crystal  space group  method  result
Mg5 Pd4 Sn1  P4/mmm  r2SCAN  worst-axis resistivity scaling figure of merit ρ0 × λ 17.0 ×10⁻¹⁶ Ω m²
B3 Fe8 Sn2  Pmmn  r2SCAN  worst-axis resistivity scaling figure of merit ρ0 × λ 29.2 ×10⁻¹⁶ Ω m²; spin polarization of the current 44 %
Al1 Mn1 Sc1  Amm2  r2SCAN  worst-axis resistivity scaling figure of merit ρ0 × λ 43.2 ×10⁻¹⁶ Ω m²; spin polarization of the current -3 %
Cu1 Pd2 Sc3  P-3m1  r2SCAN  worst-axis resistivity scaling figure of merit ρ0 × λ 10.6 ×10⁻¹⁶ Ω m²
Cr1 P4  C2/c  r2SCAN  worst-axis resistivity scaling figure of merit ρ0 × λ 168 ×10⁻¹⁶ Ω m²; spin polarization of the current -31 %
Cu3Au13  Amm2  r2SCAN  worst-axis resistivity scaling figure of merit ρ0 × λ 11.1 ×10⁻¹⁶ Ω m²
Rh5 Sc4 Ti1  P4/mmm  r2SCAN  worst-axis resistivity scaling figure of merit ρ0 × λ 16.1 ×10⁻¹⁶ Ω m²
NiZn5  Amm2  r2SCAN  worst-axis resistivity scaling figure of merit ρ0 × λ 10.6 ×10⁻¹⁶ Ω m²
Ga6 Tb1  P4/nbm  r2SCAN  worst-axis resistivity scaling figure of merit ρ0 × λ 59.4 ×10⁻¹⁶ Ω m²
Al3 Cu1 Gd1  I4mm  r2SCAN  worst-axis resistivity scaling figure of merit ρ0 × λ 25.2 ×10⁻¹⁶ Ω m²
Ag2 In3 Mg3 Rh1  P-62m  r2SCAN  worst-axis resistivity scaling figure of merit ρ0 × λ 22.1 ×10⁻¹⁶ Ω m²
Sc3RuAl3Ge2  P-62m  r2SCAN  worst-axis resistivity scaling figure of merit ρ0 × λ 61.1 ×10⁻¹⁶ Ω m²
C3 Nb4 P3 Zr2  C2/c  r2SCAN  worst-axis resistivity scaling figure of merit ρ0 × λ 26.1 ×10⁻¹⁶ Ω m²
Bi3 Pd4 Sn1 Sr2  P-4m2  r2SCAN+rVV10  worst-axis resistivity scaling figure of merit ρ0 × λ 31.7 ×10⁻¹⁶ Ω m²
TiPd3In  C2/c  r2SCAN  worst-axis resistivity scaling figure of merit ρ0 × λ 30.3 ×10⁻¹⁶ Ω m²
In1 Sc1 Zn2  Amm2  r2SCAN  worst-axis resistivity scaling figure of merit ρ0 × λ 22.0 ×10⁻¹⁶ Ω m²
Ag2 Cd1 Mg2 Sc2 Tl1  P-4m2  r2SCAN  worst-axis resistivity scaling figure of merit ρ0 × λ 20.5 ×10⁻¹⁶ Ω m²
Ag6 Ba1 Cl12  R-3  r2SCAN+rVV10  worst-axis resistivity scaling figure of merit ρ0 × λ 71.4 ×10⁻¹⁶ Ω m²
Mo2 Nb1 V2  R-3m  r2SCAN  worst-axis resistivity scaling figure of merit ρ0 × λ 9.13 ×10⁻¹⁶ Ω m²
As2 Co1 Zr1  P4/nmm  r2SCAN  worst-axis resistivity scaling figure of merit ρ0 × λ 52.9 ×10⁻¹⁶ Ω m²
TiTa2B6  P6/mmm  r2SCAN  worst-axis resistivity scaling figure of merit ρ0 × λ 8.17 ×10⁻¹⁶ Ω m²
In3 La1 Y1  Cmcm  r2SCAN  worst-axis resistivity scaling figure of merit ρ0 × λ 51.4 ×10⁻¹⁶ Ω m²; spin polarization of the current 14 %
Mo1 Rh2 Zr3  P4/mmm  r2SCAN  worst-axis resistivity scaling figure of merit ρ0 × λ 18.6 ×10⁻¹⁶ Ω m²
Y3SbTe2  Immm  r2SCAN+rVV10  worst-axis resistivity scaling figure of merit ρ0 × λ 18.7 ×10⁻¹⁶ Ω m²
BiAm3O3  C2/m  r2SCAN  worst-axis resistivity scaling figure of merit ρ0 × λ 112 ×10⁻¹⁶ Ω m²; spin polarization of the current -57 %
Sc4Pd2Pt  R-3m  r2SCAN  worst-axis resistivity scaling figure of merit ρ0 × λ 18.3 ×10⁻¹⁶ Ω m²
Zr2TaFe8Al  R3m  r2SCAN  worst-axis resistivity scaling figure of merit ρ0 × λ 20.4 ×10⁻¹⁶ Ω m²; spin polarization of the current 17 %
Zr3NbBi  C2/m  r2SCAN  worst-axis resistivity scaling figure of merit ρ0 × λ 34.4 ×10⁻¹⁶ Ω m²
Sc1 Ti1 Zr2  Pmmn  r2SCAN  worst-axis resistivity scaling figure of merit ρ0 × λ 34.1 ×10⁻¹⁶ Ω m²
As1 Mn2 Te1  P-6m2  r2SCAN  worst-axis resistivity scaling figure of merit ρ0 × λ 44.9 ×10⁻¹⁶ Ω m²
Cu1 La2 Mn1 N1  P4/mmm  r2SCAN  worst-axis resistivity scaling figure of merit ρ0 × λ 22.4 ×10⁻¹⁶ Ω m²
Cu1 Hf1 Pd1  P4/nmm  r2SCAN  worst-axis resistivity scaling figure of merit ρ0 × λ 22.4 ×10⁻¹⁶ Ω m²